Computed values

When a Ga atom (bonded to 4 O at 1.81 to 1.92 Å) (the higher in coupling of 2 such) in amorphous 1:3:6 indium-gallium-zinc oxide (no defects, quench #4) is calculated with HSE06 on r²SCAN geometries (remark: such values missed their lab check; a learned potential made the glass; the sign means little, as η is near 1), the quadrupole coupling C_Q of ⁷¹Ga is 19.6 MHz.
We ran PBE0-D3(BJ)/SMD//B3LYP-D4 on aqueous Ge-H hydrolysis of the SiGe model cluster GeH2(SiH3)-H by H2O (neat H₂O, direct path not via an adduct, 3 added explicit H₂O) (remark: this method missed its lab check) and found that its Gibbs energy of the reactant complex relative to the separated reactants (25 °C) is 20.9 kJ/mol, its Gibbs energy of the transition state relative to the separated reactants (Ge-O forms, Ge-H breaks and 4 H transfers, 25 °C) is 177.4 kJ/mol and its Gibbs energy of the product complex relative to the separated reactants (25 °C) is 27.7 kJ/mol.